Computed values

With r2SCAN, we obtain for ordered In2.5Ga0.5Sn [Pbam] a DOS(EF) of 0.47 per eV per atom.

With r2SCAN, we obtain for Ti3AgN [Pm-3m] a DOS(EF) of 0.49 per eV per atom.